First-principles data

[HSE06] rutile SnO2 [P42/mnm], N on O's site, charge +1, spin 1, about Cs symmetry, nucleus: Sn with 6 O at 2.05 to 2.11 Å, 4.96 Å from the atom with the most spin, mean of 2 alike (remark: this charge is never the stable one; the isotropic part lacks core polarization): principal ¹¹⁹Sn hyperfine value (smallest in size) = 13.4 MHz, principal ¹¹⁹Sn hyperfine value (middle in size) = 15.8 MHz, principal ¹¹⁹Sn hyperfine value (largest in size) = 15.9 MHz